With PBEsol, we obtain for Co at the Hg position (CoHg) in beta-mercury(II) sulfide (1/16 substitution) a substitution energy of 0.32 eV.